Computed values

| crystal | system | functional | remark | result |
|---|---|---|---|---|
| α-cristobalite SiO2(101) with 4.9 single silanols per nm² | reaction Ga-O-H* + SiH(NMe2)3 → Ga-O-SiH(NMe2)2* + HNMe2 (next cycle's ligand exchange; following O-H* + GaMe3 → O-GaMe2* + CH4 and then O-GaMe2* + H2O → O-GaMe(OH)* + CH4 and then O-GaMe(OH)* + H2O → O-Ga(OH)2* + CH4; the grafted Ga is bonded to one O and one OH of the surface), 1.63 nm² cell | HSE06-D3(BJ)//r²SCAN+rVV10 | r2SCAN+rVV10 missed its lab check on barriers; a barrierless path may exist; a higher saddle may lie on the way; a lower path may exist; the starting surface has a lower form | activation barrier (from the adsorbed state) 0.94 eV; transition-state energy (relative to the separated reactants) -0.35 eV |
| H-terminated Ge(110) (one H per surface Ge atom) | etch step (*Ge)Ge(OH)3 + H2O(g) + NH3(g) → *GeH + Ge(OH)4(g) + NH3(g) (H2O breaking the last Ge-Ge back bond, with NH3 as the proton's relay; once the site has reacted with 2 H2O), 1.36 nm² cell | rev-vdW-DF2//r²SCAN+rVV10 | r2SCAN+rVV10 missed its lab check on barriers | activation barrier (from the adsorbed state) 0.86 eV; transition-state energy (relative to the separated reactants) -0.12 eV; overall barrier (largest rise from any state to a later one, desorption included) 0.86 eV |